monoclinic Nd2V2O4(SeO3)4·H2O (space group C2/c, No. 15) / DFT-r2SCAN / c-axis electron effective mass: 5.5 mₑ
triclinic CsGeNbS5 (space group P-1, No. 2) / DFT-r2SCAN / r²SCAN energy gap without spin-orbit interaction: 1.19 eV